Computed values

HISS predicts that BiSb₃S₆ (Cm) (external pressure of 0.5 GPa) has a calculated bandgap energy of 1.20 eV. HSE06 hybrid DFT predicts that Ge (Cmcm) has a calculated bandgap energy of 0.72 eV.